Computed values

Crystal & System & Theory & Remark & Result \\
\hline
clean Ru(0001) & C atom (in C4CrO4; bonded to O and Cr, and to 2 Ru of the surface) of reacted Cr(CO)6 (split into C4CrO4 (on Ru) and 2 × CO (on Ru)), 0.99 nm⁻² coverage & RPBE ΔSCF on r2SCAN+rVV10 geometries & not checked against measurements; other products may be lower & XPS chemical shift of C 1s vs. C bonded to O and Cr in the free Cr(CO)$_{6}$ molecule, corrected by adding the adsorbate-free surface's work function -3.52 eV \\
HF$_{2}$⁻-mediated Si–N bond breaking in the Si(NHSiH$_{3}$)(OH)$_{2}$-NHSiH$_{3}$ cluster model of silicon nitride in water & microsolvated by 3 extra waters, 1 mol/L etchant, associative route & LC-ωPBE-D3(BJ)/SMD//B3LYP-D4 & this method missed its lab check; the change with temperature is unreliable; ωB97M-V's Si-N barriers are far below those from measured etch rates & lg(k/s⁻¹) per bond from Eyring theory at 80 °C and c(etchant) = 1 mol/L 2.4 \\
amorphous TiO$_{2}$ network & reaction Ti-O + H2 → Ti-H + H-O of one molecule with one Ti-O bond, at the TS geometry, for one 1.92 Å bond chosen as representative, with 6 O around the Ti under attack and 3 Ti around the leaving O, at 102° and 160° to the bond & r2SCAN+rVV10 & a learned potential made the glass; reducing the cations instead may be far more favourable; the attacked bond doesn't fully break & attacked-Ti Bader charge 2.22 e; Bader charge of the leaving oxygen -1.24 e; QTAIM charge of the molecule's attacking H atom -0.34 e; net atomic charge of the transferred H from Bader analysis 0.50 e \\
reaction Ni(CH2CHCH2)(Cp)* → Ni(CH2CCH2)(Cp)* + H* on Si-terminated NiSi2(111) & - & r2SCAN+rVV10//rev-vdW-DF2 & the same calculation in rev-vdW-DF2 missed its lab check; only an estimate, as no saddle converged & energy barrier for the surface reaction from the adsorbed initial state 1.08 eV; transition-state level on the energy profile, with the gas-phase reactant as zero -0.85 eV \\